Compound  Space group  Case  Theory  Remark  Result
IrNi3Se8  P-3m1  -  rVV10  -  mean atomic volume 20 Å3/atom
ThFe2Si2  I4/mmm  neutral point defect Fe_Th, 25-atom host supercell, chemical potentials taken from the elemental phases  SevenNet-l3i5 (machine-learned potential)  -  formation enthalpy 4.1 eV
RhMn3Se8  P-3m1  -  HSE06 hybrid DFT  -  net spin moment 0.7 μB/atom
Sc2Rh5ZnB2  P4/mbm  Se substituting for B, 1 in 8  SOGGA11  -  N(E) within ~0.4 eV of E_F 0.351 states/eV per atom
Mn4Fe2Pd2Co3Ni  I4mm  -  r2SCAN+rVV10  -  net spin moment 2.4 μB/atom
CoCu7Al2  Pm  -  vdW-DF  -  net spin moment 0.1 μB/atom
CdSnCl6  R-3  -  DFT-LDA  doubtful  hole effective mass (harmonic mean over directions) 2.316 m_e
Ruddlesden-Popper Ba2ZrO4  I4/mmm  point defect Co_Zr, 1/5 substitution  r2SCAN+rVV10  -  substitution energy 8.9 eV